Calculated properties

HfNi2Si2 [P4/nmm], neutral vacancy on the nickel sublattice (VNi) (5-fold site), supercell of 40 atoms by r²SCAN => density of states within about 0.4 eV of the Fermi energy 0.455 states/eV per atom
Ti3PtSi4 [Pm], neutral vacancy on the titanium sublattice (VTi) (site 1 of 3), supercell of 32 atoms by HSE => density of states within about 0.4 eV of the Fermi energy 0.388 states/eV per atom
Ti4Ir3 [P63/m] by HSE12s => density of states within about 0.4 eV of the Fermi energy 0.464 states/eV per atom
Hf2W10Mo9C21 [P31m], near configuration by GGA-PBEsol => density of states within about 0.4 eV of the Fermi energy 0.308 states/eV per atom